We ran DFT (r2SCAN) on cesium iron fluoride (CsFeF$_{4}$) in P4/mmm, #123 and found that its density is 4.35 g/cm³, its energy above competing phases is -11 meV/atom and its cohesive energy is 4.31 eV/atom. When barium yttrium silver telluride (BaYAgTe$_{3}$) in Cmcm, #63 is calculated with DFT (r2SCAN), the density is 6.05 g/cm³, the energy above competing phases is -26 meV/atom and the cohesive energy is 4.13 eV/atom.